formula	case	theory	remark	result
O0.625Al0.25Hf0.125 glass	point defect Sn_Hf, averaged over sites	HSE06 hybrid DFT	this method failed its lab check; a learned potential made the glass	(1−/0) CTL above the VBM 4.31 eV; (1−/0) CTL below the CBM 1.42 eV; (2−/1−) CTL above the VBM 3.58 eV; (2−/1−) CTL below the CBM 2.15 eV; (2−/0) CTL above the VBM 3.94 eV; (2−/0) CTL below the CBM 1.79 eV
Si0.6Bi0.25Hf0.15O1.875 glass	-	r²SCAN+rVV10	a learned potential made the glass	vibrational specific heat (harmonic, T = 100 K) 0.166 J/(g K); vibrational specific heat (harmonic, T = 150 K) 0.239 J/(g K); vibrational specific heat (harmonic, T = 200 K) 0.298 J/(g K); vibrational specific heat (harmonic, T = 250 K) 0.345 J/(g K); vibrational specific heat (harmonic, T = 300 K) 0.383 J/(g K); vibrational specific heat (harmonic, T = 400 K) 0.439 J/(g K)
(SiO2)0.776(Na2O)0.224 glass	-	r²SCAN+rVV10	a learned potential made the glass	site-averaged Na Born charge 1.06 e; site-averaged O Born charge -1.60 e; site-averaged Si Born charge 3.04 e
La0.55Si0.45O1.725 glass	-	r²SCAN+rVV10	a learned potential made the glass	vibrational specific heat (harmonic, T = 100 K) 0.193 J/(g K); vibrational specific heat (harmonic, T = 150 K) 0.275 J/(g K); vibrational specific heat (harmonic, T = 200 K) 0.336 J/(g K); vibrational specific heat (harmonic, T = 250 K) 0.382 J/(g K); vibrational specific heat (harmonic, T = 300 K) 0.418 J/(g K); vibrational specific heat (harmonic, T = 400 K) 0.469 J/(g K)